With PBEsol, we obtain for As4Mg3Mo [#31] a shear modulus (Hill average) of 8.12 GPa, a Young's modulus (Hill average) of 23.09 GPa, a Poisson's ratio (Hill average) of 0.422, a longitudinal speed of sound in a polycrystal of 3.992 km/s and a transverse speed of sound in a polycrystal of 1.467 km/s.
Calculations on Co7NiTi4 [#10] with EAM (force field) yield a shear modulus (Hill average) of 67.65 GPa, a Young's modulus (Hill average) of 177.4 GPa, a highest zone-centre vibration of the computed cell of 412.5 cm⁻¹, a Poisson's ratio (Hill average) of 0.311, a longitudinal speed of sound in a polycrystal of 5.934 km/s and a transverse speed of sound in a polycrystal of 3.106 km/s.
With PET-OMAD-S (machine-learned potential), we obtain for Ge2HfTa2Zr [#107] a shear modulus (Hill average) of 44.08 GPa, a Young's modulus (Hill average) of 120.2 GPa, an elastic constant C11 of 173.0 GPa, an elastic constant C12 of 163.9 GPa, an elastic constant C13 of 93.74 GPa and an elastic constant C33 of 277.1 GPa.
With PET-OMat-S (machine-learned potential), we obtain for Al9Cu2Sr [#191] a shear modulus (Hill average) of 24.76 GPa, a Young's modulus (Hill average) of 66.18 GPa, an elastic constant C11 of 111.4 GPa, an elastic constant C12 of 65.27 GPa, an elastic constant C13 of 39.28 GPa and an elastic constant C33 of 101.7 GPa.